(101) surface of α-cristobalite SiO2 with 4.9 Q³ silanols/nm², band of the O-H stretch of OH bonded to Ru and Si (one mode per cell) at the reacting site after the step O-H* + RuCp2 → O-Ru(C5H5)* + CpH, 1.6 nm² cell | rev-vdW-DF2 (remark: the product may have lower forms) | average length of the bonds undergoing the stretching vibration 0.974 angstrom
clean Si(001)-2×1, band of the Si-H stretch of SiH bonded to three Si (one mode per cell) at the reacting site after the step SnH4(g) → SnH3* + H* (at the two atoms of one dimer (bare Si and bare Si)), 2.4 nm² cell | r²SCAN+rVV10 (remark: the product may have lower forms) | average length of the bonds undergoing the stretching vibration 1.492 angstrom | Cartesian interatomic force constant along the bond 16.2 eV/Å²